{"compound": "CdAt3", "space_group": "C2", "method": "r2SCAN+rVV10", "electric field gradient (EFG) Vzz at cadmium nuclei [×10²¹ V/m²]": 3.89, "η of the EFG at Cd": 0.58}
{"compound": "tetragonal La₂ScPt₄Si₃", "space_group": "P4̄m2", "method": "r2SCAN", "electric field gradient (EFG) Vzz at lanthanum nuclei [×10²¹ V/m²]": 8.58, "η of the EFG at La": 0.30, "La quadrupolar coupling constant CQ (absolute value) [MHz]": 42.8, "highest NQR transition frequency for La [MHz]": 9.08, "electric field gradient (EFG) Vzz at scandium nuclei [×10²¹ V/m²]": 4.10, "η of the EFG at Sc": 0.00}
{"compound": "orthorhombic La₂Mg₃Cu₉", "space_group": "C222", "method": "r2SCAN", "electric field gradient (EFG) Vzz at lanthanum nuclei [×10²¹ V/m²]": -6.02, "η of the EFG at La": 0.04, "La quadrupolar coupling constant CQ (absolute value) [MHz]": 30.0, "highest NQR transition frequency for La [MHz]": 6.43}
{"compound": "monoclinic CdH₂Se₂O₈", "space_group": "P2₁/c", "method": "r2SCAN", "electric field gradient (EFG) Vzz at cadmium nuclei [×10²¹ V/m²]": -2.23, "η of the EFG at Cd": 0.87}
{"compound": "triclinic C₂₂H₂₈I₄N₄O₂PtS₂", "space_group": "P1̄", "method": "r2SCAN+rVV10", "electric field gradient (EFG) Vzz at oxygen nuclei [×10²¹ V/m²]": -15.4, "η of the EFG at O": 0.14, "O quadrupolar coupling constant CQ (absolute value) [MHz]": 9.51, "highest NQR transition frequency for O [MHz]": 2.84, "electric field gradient (EFG) Vzz at sulfur nuclei [×10²¹ V/m²]": 18.6, "η of the EFG at S": 0.35}
{"compound": "Cs2KAlCl6", "space_group": "Fm-3m", "method": "r2SCAN+rVV10", "electric field gradient (EFG) Vzz at cesium nuclei [×10²¹ V/m²]": 0.00, "electric field gradient (EFG) Vzz at potassium nuclei [×10²¹ V/m²]": 0.00, "electric field gradient (EFG) Vzz at aluminum nuclei [×10²¹ V/m²]": 0.00, "electric field gradient (EFG) Vzz at chlorine nuclei [×10²¹ V/m²]": 10.0, "η of the EFG at Cl": 0.00, "Cl quadrupolar coupling constant CQ (absolute value) [MHz]": 19.8}
{"compound": "tetragonal GdYbRh₂B₂N₂", "space_group": "P4mm", "method": "r2SCAN", "electric field gradient (EFG) Vzz at gadolinium nuclei [×10²¹ V/m²]": -19.2, "η of the EFG at Gd": 0.00, "Gd quadrupolar coupling constant CQ (absolute value) [MHz]": 590, "highest NQR transition frequency for Gd [MHz]": 295, "electric field gradient (EFG) Vzz at rhodium nuclei [×10²¹ V/m²]": 17.1, "η of the EFG at Rh": 0.04}
{"compound": "monoclinic LiSr₂PtO₆", "space_group": "P2₁/c", "method": "r2SCAN", "electric field gradient (EFG) Vzz at lithium nuclei [×10²¹ V/m²]": 0.02, "electric field gradient (EFG) Vzz at strontium nuclei [×10²¹ V/m²]": -2.84, "η of the EFG at Sr": 0.78, "Sr quadrupolar coupling constant CQ (absolute value) [MHz]": 21.0, "highest NQR transition frequency for Sr [MHz]": 3.32}